Simulation summary

At the AM05 level, RuRh in C2 (at 16 GPa) shows a computed bandgap of 0.00 eV.

At the DFT-LDA level, tetragonal CuGaF2Cl2 in P4mm (remark: doubtful) shows a lowest zone-center optical phonon frequency (negative if imaginary) of -118.6 1/cm.